Calculated properties

(10-10) surface of β-Si3N4 bearing 4.5 NH2 and 4.5 NH per square nanometer, band of the symmetric N-C stretch of CH3 bonded to N (3 modes per cell) at the reacting site after the step N-H* + Hf(NMe2)4 → N-Hf(NMe2)3* + HNMe2, supercell cross-section 1.3 nm² / r2SCAN+rVV10 (remark: such values missed their lab check in r2SCAN+rVV10; the product may have lower forms) / harmonic wave number of the lowest-energy mode in the band 967 cm⁻¹ / maximum harmonic wavenumber among the band's modes 987 cm⁻¹ / harmonic wavenumber for polarization perpendicular to the surface 977 cm⁻¹ / harmonic frequency for in-plane polarization 970 cm⁻¹
normal-density amorphous SiO2 generated by bond switching, reaction Si-O + HCl → Si-Cl + H-O of one molecule with one Si-O bond, attack on the Si of an SiO4 unit at one 1.62 Å bond chosen for a low saddle point, leaving O shared by 2 Si with a bridging angle of 122° / r2SCAN+rVV10 (remark: not checked against measurements; the glass is a bond-switching model) / initial-state energy (molecule next to the bond) referenced to the free gas and the bare glass -0.13 eV
orthorhombic zirconium disilicide (space group Cmcm, #63), niobium diffusing by the vacancy mechanism, substitutional on the Zr site, bound to V_Zr, lattice parameters c < a < b / optB86b-vdW on r2SCAN geometries (remark: not checked against measurements; activation energies built on it missed their lab check) / migration energy in the (010) plane 5.33 eV / upper bound on the 3D migration barrier 5.75 eV / highest transition-state energy among the impurity hops, referenced to the ground-state impurity–vacancy complex 5.37 eV
H_i in a-In-Ga-O (In:Ga = 1:5), realization no. 1 of the 180-atom cell, electron chemical potential at the CBM, atomic reference ½H2 / HISS (remark: a learned potential made the glass; not checked against measurements; includes a lasting rearrangement of the glass) / lowest formation energy over all sites for a hydroxyl next to two trapped electrons at charge -1 0.02 eV
cubic Al1 Mo3 (space group Pm-3n, #223), free-standing 0.74 nm diameter [111] nanowire, wire stoichiometry Al6Mo18, 24 atoms in the 1D unit cell, temperature 300 K, axial current flow / DFT-r2SCAN (remark: not checked against measurements; magnetic here, unlike the bulk, perhaps spuriously; functionals differ widely on its moments; another spin state competes; another spin state is nearly tied, and may conduct very differently) / ballistic conductance G_b 2.59 G₀ / G_ballistic/A 0.472 ×10¹⁵ S/m² / conductance per unit cross section relative to bulk in the ballistic limit 0.922 / conductivity relative to bulk at the same constant relaxation time 0.687 / max(G_up, G_down)/G_total in the ballistic limit 50 %
Ge(100)-(2×1), with one OH and one H on each dimer, and every OH on the same side of the row, etch step (*Ge)2(*GeH)Ge(OH) + HCl(g) → (*Ge)(*GeH)GeCl(OH) + *GeH (HCl breaking the Ge-Ge back bond), at the Ge that starts bonded to O at 1.80, Ge at 2.44, Ge at 2.45 and Ge at 2.52 Å, whose 2.45 Å bond breaks, 1.28 nm² cell / r2SCAN+rVV10 / dipole change Δμ per cell along the outward surface normal (adsorbed-product state minus starting surface) -0.10 e Å
gallium(III) phosphide, pair made of a nitrogen atom occupying a phosphorus lattice site and a gallium-site vacancy (N(P)–V(Ga)), charge -2, spin 1/2, about C1 symmetry, nucleus: P with 4 Ga at 2.36 to 2.41 Å, 7.45 Å from the atom with the most spin / DD-PBE0 on HSE06 geometries (remark: the isotropic part lacks core polarization) / A_iso(³¹P) 28.3 MHz / ³¹P anisotropic hyperfine coupling constant b (A∥ = a + 2b) 13.2 MHz
AlCl3 adsorbed on Al-terminated θ-CuAl2(001) precovered with 1.1 iPr-amd per nm², 1.83 nm² cell, iPr-amd: N,N'-diisopropylacetamidinate / RPBE//rev-vdW-DF2 (remark: the same calculation in rev-vdW-DF2 missed its lab check on clean surfaces; the clean surface's cell may differ in width) / shift in adsorption energy vs. the clean surface (positive if weaker) 0.27 eV
gas-phase dissociation SiMe2(OEt)2 → SiMe2(OEt) + OEt / CCSD(T)//ωB97X-D3(BJ) (remark: not checked against measurements; a structure keeps a stray imaginary mode) / BDE at 0 K 5.27 eV
diamond(100)-2×1 with two H per surface dimer, one on each atom, etch step Cl2(g) → 2 Cl (near the surface, with no covalent bond to it), with none of the surface's bonds parted (the first reaction of Cl2 near the C-C dimer bond of (*C)2(*CH)CH), 1.01 nm^2 surface supercell / transition-state theory on HSE06-D3(BJ)//r2SCAN+rVV10 (remark: r2SCAN+rVV10 missed its lab check on barriers; a spin crossing wasn't calculated; another bond may react more easily; its electronic state is in doubt) / log10 of the gas-surface reaction rate per open site in s⁻¹ at 1 Torr and 25 °C, gas phase as the initial state -24.7 / log10 of the gas-surface reaction rate per open site in s⁻¹ at 1 Torr and 250 °C, gas phase as the initial state -12.6 / log10 of the gas-surface reaction rate per open site in s⁻¹ at 1 Torr and 600 °C, gas phase as the initial state -5.9 / log10 k (k in s⁻¹) at 25 °C, starting from the adsorbed state -18.6 / log10 k (k in s⁻¹) at 250 °C, starting from the adsorbed state -5.2
a-InGaZnO (In:Ga:Zn = 4:1:1), O atom (bonded to 2 In, 1 Ga and 1 Zn; 2.81 Å from the defect) at interstitial H (charge -1; as H on metal; nearest metals Zn at 1.6 Å, In at 2.4 Å, Ga at 2.9 Å, In at 3.0 Å and In at 3.0 Å) / LAK on r2SCAN geometries (remark: such values missed their lab check; a learned potential made the glass; usually not the lowest form at this charge; the sign means little, as η is near 1) / C_Q (e²qQ/h) of ¹⁷O 2.67 MHz
the gas-phase dissociative ionization e⁻ + BMe3(PMe3) → BMe2(PMe3) + CH3⁺ + 2 e⁻ / CCSD(T)//ωB97X-D3(BJ) (remark: not checked against measurements) / thermochemical onset at 0 K 13.44 eV
Mo(CH2CHCHCH2)2 + SiH4 → MoH(CH2CHCHCH2)2(SiH3) (gas phase, oxidative addition) / PBE0-D3(BJ)//ωB97X-D3(BJ) (remark: the same calculation in ωB97M-V missed its lab check on activation energies; a lower saddle may exist; part of the path wasn't followed, so the barrier may be higher) / activation enthalpy ΔH‡ at 298 K relative to the separated reactants, triplet path -18.2 kJ/mol
H elimination from adsorbed SiH3CH3 to adsorbed SiH2CH3 on Si-terminated RhSi(011) (MnP-type, lattice axes b < a < c) carrying 10.1 F/nm², cell cross-section 1.58 nm^2 / rev-vdW-DF2 (remark: this method missed its lab check on clean surfaces' barriers; the layer has a lower arrangement that the search missed; the surface itself rearranges; counts from the reactant's rearranged layer; may include a further rebuilding of the surface; the barrier may be too low, as DFT didn't follow the whole path; any barrier to entering the layer is left out) / saddle-point energy with respect to the gaseous reactant -0.61 eV
bromine-modified Y2O3(111) (bixbyite, bare starting surface, 6.2 substitutions/nm², each replacing one O with 2 Br), 1.94 nm^2 surface supercell / HSE06//r2SCAN+rVV10 (remark: a rebuilt layer, which a real surface needn't reach) / HOMO level of the slab's upper half relative to vacuum -8.15 eV / lowest empty level of the top half of the slab, measured from vacuum -3.65 eV
InGaZnO4 (space group P2/m), Li on Zn's site next to W on In's site, Ga and Zn ordered in rows, charge 0, spin 1, on the In site with 6 O at a mean 2.19 Å, about C1 symmetry, nucleus: In with 6 O at 2.14 to 2.23 Å, 3.33 Å from the atom with the most spin, mean of 2 alike / PBEsol on HSE06 geometries (remark: sensitive to the k-mesh) / C_Q(¹¹⁵In) 149 MHz / local spin population from Voronoi analysis 0.025 electrons
5-atom Pd cluster on a free-standing MoS2 monolayer with 1/16 of the top-layer S atoms removed, energetically best arrangement flat on the substrate / r2SCAN+rVV10 (remark: the flat form isn't level) / smallest Pd-Pd separation within the cluster 2.64 Å / nearest-neighbour distance to surface S 2.29 Å / q_B(cluster) 0.18 e / total Hirshfeld spin moment of the cluster 0.0 Bohr magnetons / cluster adhesion energy referenced to the unrelaxed gas-phase cluster in its supported shape (positive means bound) 8.30 eV
dissociation AlH2(acac)* → AlH2* + acac* on the Al/Ru-terminated RuAl(110) surface, acac: acetylacetonate / rev-vdW-DF2 (remark: this method missed its lab check; only an estimate, as no saddle converged) / activation barrier relative to the adsorbed reactant 2.40 eV / saddle-point energy with respect to the gaseous reactant -1.37 eV
monolayer AgLaP2Se6 with a CuInP2S6-type structure, antipolar configuration, cell rows with alternating polarization, in-plane lattice fixed to the polar form / DFT (LDA) (remark: not checked against measurements) / energy difference ΔE vs. the polar structure 7.6 meV per 10-atom cell
a-InGaZnO (In:Ga:Zn = 3:2:1), O atom (bonded to 2 In and 2 Ga at 1.87 to 2.43 Å), pristine, quenched model 3 / r2SCAN with semicore states (remark: such values missed their lab check; a learned potential made the glass) / C_Q (e²qQ/h) of ¹⁷O 2.66 MHz
amorphous indium-gallium oxide (3:1 In:Ga), O atom (neighbours In at 2.14 Å (which has 5 O), In at 2.21 Å (5 O), In at 2.27 Å (5 O), In at 2.31 Å (6 O)), pristine, quenched model 6 / LAK ΔSCF on r2SCAN geometries (remark: not checked against measurements; a learned potential made the glass) / E_B(O 1s) − ⟨E_B(O 1s, defect-free film)⟩ -0.12 eV
polar orthorhombic (Pca21) HfO2 with Mg on 6.25% of the cation sites and compensating vacancies on 3.12% of the O sites, (111) film at -2% biaxial strain, one quasi-random Hf30Mg2O62 cell, uniform polarization reversal with oxygen crossing the cation planes, through Pbcm / r2SCAN+rVV10 (remark: this method missed its lab check; real films switch at far lower fields) / forward-switching intrinsic E_c, from the steepest gradient of the energy–polarization path 23.4 MV/cm / intrinsic coercive field for backward switching, from the steepest slope of the energy path 16.8 MV/cm
dissociation of adsorbed CH3CCH into adsorbed CH2CCH and H on Mo/Si-terminated tetragonal MoSi2(110) / r2SCAN+rVV10//rev-vdW-DF2 (remark: not checked against measurements) / reaction energy with each species adsorbed separately 0.61 eV
S diffusion along the Σ11 (332)[1-10] symmetric tilt grain boundary in fcc Cu / RPBE (remark: the same calculation in r2SCAN missed its lab check) / S_Cu–V_Cu pair migration barrier along [1-10] 0.73 eV / S_Cu–V_Cu pair migration barrier along [11-3] 0.89 eV / E_m(S_i) along [1-10], interstitial or interstitialcy 0.53 eV / E_m(S_i) along [11-3], interstitial or interstitialcy 1.45 eV
TiO2 (anatase, 16 f.u.) with Ti partially replaced by 1 B and 1 Ta, stress-free P1 structure, lowest-energy arrangement identified, parent anatase axes, a ≤ b / DFT-PBEsol (remark: not checked against measurements) / cell length a 3.783 Å / lattice constant b 3.784 Å / c 9.523 Å / V_f.u. 34.08 Å³ / maximum deviation from 90° of the angles between lattice vectors 0.8 deg
amorphous indium-zinc oxide (1:1 In:Zn), O atom (bonded to 3 In and 1 Zn at 2.08 to 2.19 Å), pristine, quenched model 7 / LAK on r2SCAN geometries (remark: such values missed their lab check; a learned potential made the glass) / C_Q (e²qQ/h) of ¹⁷O 3.12 MHz
O-precovered Rh(111) (7.6 O per nm²) with adsorbed RhH(PF3)4, cell cross-section 1.57 nm^2 / RPBE//rev-vdW-DF2 (remark: the same calculation in rev-vdW-DF2 missed its lab check on clean surfaces; an adsorbed state may be short-lived; it may split as it lands; the layer has a lower arrangement that the search missed; the search may have missed a lower arrangement of the layer) / adsorption energy ΔE_ads (exothermic negative) 0.35 eV
the aqueous half-reaction [TiF5(H2O)]⁻ + e⁻ ⇌ [TiF5(H2O)]²⁻ / PBE0-D3(BJ)/SMD//B3LYP-D4 with no outer waters and a literature proton hydration energy (remark: the same calculation in ωB97M-V/SMD missed its lab check; the method's mean absolute error on like measurements is 0.38 V) / standard reduction potential vs. SHE -1.27 V
cubic trinickel aluminide (space group Pm-3m, #221), randomly placed Al atoms on Ni sites, defect site fraction 12.0/100 overall, 16% on Ni sites, spin-polarized with FM initial guess / LDA on PBEsol geometries (remark: any ferromagnetism of this host is weak, and may not be real) / g(E_F), electronic density of states per atom at the Fermi level 0.42 states/(eV atom)
a-InGaZnO (In:Ga:Zn = 5:1:3), Zn atom (bonded to 4 O; 3.52 Å from the defect) at an O vacancy (charge 0; the missing O was bonded to 3 In and 1 Zn; nearest metals Zn at 1.7 Å, In at 2.0 Å, In at 2.2 Å, In at 2.8 Å and Zn at 3.0 Å) / DFT-r2SCAN (remark: such values missed their lab check; a learned potential made the glass; it may ionize in a larger cell) / ⁶⁷Zn C_Q 26.9 MHz / η (EFG) 0.69
ordered Hf0.5Zr0.5O2 (space group Pc, #7), pair made of a tungsten atom occupying a hafnium lattice site and an yttrium atom occupying a hafnium lattice site (W(Hf)–Y(Hf)), polar orthorhombic phase, Hf and Zr in alternate (001) planes, charge -1, spin 1, about C1 symmetry, nucleus: Zr with 7 O at 2.05 to 2.24 Å, 3.43 Å from the atom with the most spin / r2SCAN on HSE06 geometries (remark: hardly checked against measurements for such a metal; the isotropic part lacks core polarization; in a test radical the isotropic part was over 25% off the all-electron value) / ⁹¹Zr anisotropic hyperfine coupling constant b (A∥ = a + 2b) -0.35 MHz
amorphous In-Ga-Zn oxide (In:Ga:Zn = 10:1:1), O atom (bonded to 2 In and 1 Ga; 3.03 Å from the defect) at an O vacancy with one H 3.6 Å away (charge -1; as H on metal; the missing O was bonded to 3 In and 1 Zn; the metals nearest to the vacant site are In at 1.7 Å, In at 2.0 Å, In at 2.3 Å, In at 3.5 Å and In at 3.9 Å) / DFT-r2SCAN (remark: not checked against measurements; a learned potential made the glass; it may ionize in a larger cell; metals trap two of the electrons, and in HSE06 such forms are almost never as stable as charge +1; without the cell's charged background, about 0.2 eV higher per unit of positive charge; with the core hole its sign may differ) / O 1s binding energy shift without final-state effects, relative to the O average in the defect-free film 0.03 eV / O 1s BE shift (initial state only, same atom, defective minus pristine) 0.16 eV